| Compound | Case | Theory | Remark | Result |
|---|---|---|---|---|
| monoclinic zirconium dioxide | F_O–H_i center, charge +1, spin 1/2, on the O site with 3 Zr at a mean 2.09 Å, about C1 symmetry, nucleus: Zr with 7 O at 2.08 to 2.25 Å, 3.25 Å from the atom with the most spin | r²SCAN on HSE06 geometries | this charge is never the stable one | site spin magnetisation (Voronoi-cell integration) 0.127 electrons |
| gas-phase EI fragmentation NiOCl + e⁻ → [NiO]⁺ + Cl + 2e⁻ | - | ωB97M-V//ωB97X-D3(BJ) | not checked against measurements | thermodynamic threshold energy at 0 K 12.67 eV |
| CH3NCH2* → CH3NCH* + H* on Si-terminated HfSi(210) (b < c < a) | - | harmonic transition-state theory on r²SCAN+rVV10//rev-vdW-DF2 | the same calculation in rev-vdW-DF2 missed its lab check on barriers | lg(k_fwd/s⁻¹) at 200 °C 8.2; lg(k_fwd/s⁻¹) at 300 °C 9.1; lg(k_fwd/s⁻¹) at 400 °C 9.7; common logarithm of the rate constant of the back reaction in s⁻¹ per site, at 300 °C and unit coverages 8.7; log10 of the reactive sticking coefficient at 300 °C 0.0 |
| F_i in a-In-Ga-Zn-O (In:Ga:Zn = 2:1:1) | at a site where it rests at charge -1 as a fluoride ion, with F bonded to Ga at 2.03 Å, In at 2.31 Å, Zn at 2.32 Å, Fermi level at the conduction band minimum, against ½F2 | HSE06 (relaxed in HSE06) | a learned potential made the glass; not checked against measurements; one site in one model | E_form, charge state -1 -2.76 eV |